Computed values

GGA-PBEsol predicts that Pt12Ag3Sn in No. 123 has a density of 18.68 g/cm³, a mean distance to the nearest neighbour of 2.787 Å, a lattice constant a of 3.963 Å, a lattice constant c of 15.75 Å and a mean distance from the Pt site to its 12 nearest neighbours of 2.797 Å.
HSE gives Cd2STe in R3m (R3m order with 12% unlike pairs) a density of 5.290 g/cm³, a mean distance to the nearest neighbour of 2.657 Å, a lattice constant a of 4.399 Å and a lattice constant c of 86.42 Å.
r²SCAN+D3(BJ) gives ZrNiAs in No. 63 a density of 7.496 g/cm³, a mean distance to the nearest neighbour of 2.390 Å, a lattice constant a of 3.614 Å, a lattice constant b of 14.02 Å, a lattice constant c of 3.933 Å and a mean distance from the As site to its first shell of neighbours of 2.220 Å.
r²SCAN gives Al3Se2S in No. 15 a density of 3.917 g/cm³, a mean distance to the nearest neighbour of 2.607 Å, a lattice constant a of 6.590 Å, a lattice constant b of 11.34 Å, a lattice constant c of 6.504 Å and a β of the conventional cell of 109.0 °.
r²SCAN predicts that Mg4HgTe5 in R-3m has a density of 5.785 g/cm³, a mean distance to the nearest neighbour of 2.986 Å, a lattice constant a of 4.225 Å, a lattice constant c of 52.12 Å and a mean distance from the Te site to its 6 nearest neighbours of 2.995 Å.
HSE predicts that Cu4FeSi2S7 in No. 5 (remark: not the ground state) has a density of 3.865 g/cm³, a mean distance to the nearest neighbour of 2.196 Å, a lattice constant a of 11.62 Å, a lattice constant b of 5.350 Å, a lattice constant c of 8.268 Å and a β of the conventional cell of 98.96 °.
r²SCAN gives Cu2InAlSe4 in No. 5 a density of 5.266 g/cm³ and a mean distance to the nearest neighbour of 2.439 Å.
r²SCAN gives Ta3AgAu in No. 8 a density of 16.06 g/cm³, a mean distance to the nearest neighbour of 2.810 Å, a lattice constant a of 14.29 Å, a lattice constant b of 4.761 Å, a lattice constant c of 10.52 Å and a β of the conventional cell of 132.8 °.
r²SCAN+D3(BJ) gives Bi2Te3 (dibismuth tritelluride) in No. 12 a density of 7.461 g/cm³, a mean distance to the nearest neighbour of 3.096 Å, a lattice constant a of 7.574 Å, a lattice constant b of 4.374 Å, a lattice constant c of 10.76 Å and a β of the conventional cell of 90.01 °. When Bi2Te3 (R-3m) is measured, the density is 7.7 g/cm³ (300 K).
r²SCAN gives Sc4ZrHg in No. 123 a density of 5.549 g/cm³, a mean distance to the nearest neighbour of 3.118 Å, a lattice constant a of 3.258 Å, a lattice constant c of 13.29 Å and a mean distance from the Hg site to its 12 nearest neighbours of 3.107 Å.
r²SCAN gives Hg2CdTe3 in I4/mmm a density of 8.771 g/cm³, a mean distance to the nearest neighbour of 3.027 Å, a lattice constant a of 4.281 Å, a lattice constant c of 18.52 Å and a mean distance from the Cd site to its 6 nearest neighbours of 3.031 Å.
GGA-PBEsol gives Nb4Mn4Ni4Tl3Ga in No. 215 (remark: not the ground state) a density of 10.81 g/cm³, a mean distance to the nearest neighbour of 2.592 Å, a lattice constant a of 6.142 Å and a mean distance from the Tl site to its 8 nearest neighbours of 2.704 Å.
GGA-PBEsol gives MgBe3Se4 in No. 215 a density of 3.990 g/cm³, a mean distance to the nearest neighbour of 2.292 Å, a lattice constant a of 5.347 Å and a mean distance from the Be site to its 4 nearest neighbours of 2.266 Å.
r²SCAN gives AuBiS2 in No. 166 a density of 8.981 g/cm³, a mean distance to the nearest neighbour of 2.767 Å, a lattice constant a of 4.050 Å, a lattice constant c of 18.35 Å and a mean distance from the Au site to its 6 nearest neighbours of 2.738 Å.
HSE gives Y4Ti3O12 in No. 148 a density of 5.378 g/cm³, a mean distance to the nearest neighbour of 1.985 Å, a lattice constant a of 5.406 Å, a lattice constant c of 25.30 Å and a mean distance from the Y site to its first shell of neighbours of 2.419 Å.
r²SCAN gives Hf4TiMo in No. 38 a density of 11.69 g/cm³, a mean distance to the nearest neighbour of 2.851 Å, a lattice constant a of 3.336 Å, a lattice constant b of 4.848 Å, a lattice constant c of 15.07 Å and a mean distance from the Mo site to its 8 nearest neighbours of 2.831 Å.
GGA-PBEsol predicts that Mn2ZnAu3 in No. 65 has a density of 13.72 g/cm³, a mean distance to the nearest neighbour of 2.694 Å, a lattice constant a of 4.609 Å, a lattice constant b of 13.85 Å, a lattice constant c of 2.905 Å and a mean distance from the Zn site to its 12 nearest neighbours of 2.836 Å.
r²SCAN+D3(BJ) gives ZrSb2O6F2 in No. 164 a density of 4.866 g/cm³, a lattice constant a of 6.111 Å and a lattice constant c of 4.945 Å.
r²SCAN predicts that W2Te in No. 12 has a density of 13.81 g/cm³, a mean distance to the nearest neighbour of 2.715 Å, a lattice constant a of 13.24 Å, a lattice constant b of 3.308 Å, a lattice constant c of 10.88 Å and a β of the conventional cell of 91.09 °.
r²SCAN gives 4H-zinc monosulfide (initial structure: P63mc) a density of 4.133 g/cm³, a mean distance to the nearest neighbour of 2.333 Å, a lattice constant a of 3.808 Å, a lattice constant c of 12.47 Å and a shortest distance from Zn to another atom of 2.333 Å. When ZnS (P63mc) is measured, a = 3.814, c = 12.46 Å (4H). When ZnS (β, hexagonal 6mm, P63mc) is measured, the density is 4.1 g/cm³ (single crystal).
r²SCAN predicts that ZrTi3B2 in P1 (P1 order with 46% unlike pairs) has a density of 5.059 g/cm³, a mean distance to the nearest neighbour of 2.192 Å, a lattice constant a of 5.605 Å, a lattice constant b of 5.609 Å and a lattice constant c of 6.114 Å.
r²SCAN predicts that In3B2As2Sb3 in Cm has a density of 5.837 g/cm³, a mean distance to the nearest neighbour of 2.396 Å, a lattice constant a of 13.47 Å, a lattice constant b of 4.072 Å, a lattice constant c of 10.34 Å and a β of the conventional cell of 117.8 °.
HSE predicts that Y3Sc2AlN6 in No. 25 has a density of 5.171 g/cm³, a mean distance to the nearest neighbour of 2.259 Å, a lattice constant a of 3.253 Å, a lattice constant b of 4.705 Å, a lattice constant c of 9.814 Å and a mean distance from the Al site to its 6 nearest neighbours of 2.241 Å.
GGA-PBEsol gives AgCu3Al3 in I4mm a density of 6.598 g/cm³, a mean distance to the nearest neighbour of 2.546 Å and a mean distance from the Al site to its first shell of neighbours of 2.748 Å.